Calculated properties

With r2SCAN meta-GGA, we obtain for a Ga atom (neighbours O at 1.89, 1.95, 1.99 and 2.00 Å; H at 1.61 Å; nearest metal Zn at 3.04 Å; 1.61 Å from the defect) at interstitial H (charge -1; as H on metal; nearest metals Ga at 1.6 Å, Ga at 2.7 Å, Zn at 2.7 Å, Zn at 3.0 Å and Zn at 3.3 Å) in non-crystalline In–Ga–Zn oxide with [In]:[Ga]:[Zn] = 1:2:1 (remark: not checked against measurements; a learned potential made the glass; usually not the lowest form at this charge; without the cell's charged background, about 0.2 eV higher per unit of positive charge; with the core hole its sign may differ) an initial-state Ga 1s core-level binding energy shift relative to the Ga average in the defect-free film of -0.54 eV and a ΔE$_B$(Ga 1s, initial state) with respect to the same site in the defect-free cell of -0.64 eV.
With r2SCAN meta-GGA, we obtain for a Ga atom (bonded to 5 O; 3.87 Å from the defect) at interstitial H (charge -1; as a hydroxyl; nearest metals Ga at 2.4 Å, Ga at 2.5 Å, Ga at 2.7 Å, Ga at 2.9 Å and Ga at 3.2 Å) in a-Ga$_2$O$_3$ (remark: not checked against measurements; a learned potential made the glass; metals trap two of the electrons; includes a lasting rearrangement of the glass; without the cell's charged background, about 0.2 eV higher per unit of positive charge; with the core hole its sign may differ) an initial-state Ga 1s core-level binding energy shift relative to the Ga average in the defect-free film of -0.79 eV and a ΔE$_B$(Ga 1s, initial state) with respect to the same site in the defect-free cell of -0.85 eV.
With r2SCAN meta-GGA, we obtain for a Ga atom (bonded to 5 O; to 4 O without the defect; 3.46 Å from the defect) at an O vacancy (charge +2; the missing O was bonded to 1 In and 2 Ga; nearest metals In at 1.8 Å, Ga at 2.2 Å, Ga at 2.5 Å, In at 3.2 Å and Ga at 3.5 Å) in amorphous In-Ga-Zn oxide (In:Ga:Zn = 1:4:1) (remark: not checked against measurements; a learned potential made the glass; includes a lasting rearrangement of the glass; without the cell's charged background, about 0.2 eV higher per unit of positive charge; with the core hole its sign may differ) an initial-state Ga 1s core-level binding energy shift relative to the Ga average in the defect-free film of 0.12 eV and a ΔE$_B$(Ga 1s, initial state) with respect to the same site in the defect-free cell of 0.35 eV.
Calculations on a Ga atom (bonded to 4 O; 3.18 Å from the defect) at interstitial H (charge +1; as a hydroxyl; nearest metals Ga at 2.3 Å, Ga at 2.8 Å, Ga at 2.9 Å, Zn at 2.9 Å and Ga at 3.1 Å) in amorphous gallium zinc oxide with an atomic Ga:Zn ratio of 5:1 with r2SCAN meta-GGA (remark: not checked against measurements; a learned potential made the glass; without the cell's charged background, about 0.2 eV higher per unit of positive charge; with the core hole its sign may differ) yield an initial-state Ga 1s core-level binding energy shift relative to the Ga average in the defect-free film of 0.09 eV and a ΔE$_B$(Ga 1s, initial state) with respect to the same site in the defect-free cell of 0.04 eV.
Calculations on a Ga atom (neighbours O at 1.81, 1.86 and 1.91 Å; H at 1.54 Å; nearest metal Ga at 2.95 Å; 1.54 Å from the defect) at an O vacancy with one H 3.2 Å away (charge -1; as H on metal; the missing O was bonded to 1 In and 2 Ga; the metals nearest to the vacant site are In at 1.7 Å, Ga at 1.7 Å, Ga at 2.2 Å, Ga at 2.6 Å and Ga at 3.5 Å) in amorphous indium gallium oxide with an atomic In:Ga ratio of 1:1 with r2SCAN meta-GGA (remark: not checked against measurements; a learned potential made the glass; metals trap two of the electrons, and in HSE06 such forms are almost never as stable as charge +1; includes a lasting rearrangement of the glass; without the cell's charged background, about 0.2 eV higher per unit of positive charge; with the core hole its sign may differ) yield an initial-state Ga 1s core-level binding energy shift relative to the Ga average in the defect-free film of -0.19 eV and a ΔE$_B$(Ga 1s, initial state) with respect to the same site in the defect-free cell of 0.08 eV.
With r2SCAN meta-GGA, we obtain for a Ga atom (neighbours O at 1.81, 1.82 and 1.90 Å; H at 1.62 Å; nearest metal Ga at 3.15 Å; 1.62 Å from the defect) at an O vacancy holding one H (charge +1; as H on metal; the missing O was bonded to 2 In and 1 Ga; nearest metals Ga at 1.7 Å, In at 2.1 Å, In at 2.3 Å, Ga at 3.4 Å and Ga at 3.5 Å) in amorphous In-Ga oxide (In:Ga = 1:2) (remark: not checked against measurements; a learned potential made the glass; without the cell's charged background, about 0.2 eV higher per unit of positive charge; with the core hole its sign may differ) an initial-state Ga 1s core-level binding energy shift relative to the Ga average in the defect-free film of 0.47 eV and a ΔE$_B$(Ga 1s, initial state) with respect to the same site in the defect-free cell of 0.83 eV.
With r2SCAN meta-GGA, we obtain for a Ga atom (bonded to 4 O; 3.55 Å from the defect) at an O vacancy holding one H (charge -1; as H on metal; the missing O was bonded to 2 Ga and 2 Zn; nearest metals Ga at 1.6 Å, Zn at 1.7 Å, Zn at 2.0 Å, Ga at 2.5 Å and Zn at 3.4 Å) in amorphous InGaZnO4 (cooled at 3 K/ps) (remark: not checked against measurements; a learned potential made the glass; it may ionize in a larger cell; metals trap two of the electrons, and in HSE06 such forms are almost never as stable as charge +1; without the cell's charged background, about 0.2 eV higher per unit of positive charge; with the core hole its sign may differ) an initial-state Ga 1s core-level binding energy shift relative to the Ga average in the defect-free film of 0.21 eV and a ΔE$_B$(Ga 1s, initial state) with respect to the same site in the defect-free cell of -0.06 eV.
With r2SCAN meta-GGA, we obtain for a Ga atom (bonded to 4 O; 3.39 Å from the defect) at an O vacancy (charge 0; the missing O was bonded to 1 Ga and 3 Zn; nearest metals Ga at 1.4 Å, Zn at 2.0 Å, Zn at 2.4 Å, Zn at 2.5 Å and Ga at 3.4 Å) in amorphous gallium zinc oxide with an atomic Ga:Zn ratio of 1:2 (remark: not checked against measurements; a learned potential made the glass; includes a lasting rearrangement of the glass; with the core hole its sign may differ) an initial-state Ga 1s core-level binding energy shift relative to the Ga average in the defect-free film of -0.53 eV and a ΔE$_B$(Ga 1s, initial state) with respect to the same site in the defect-free cell of -0.52 eV.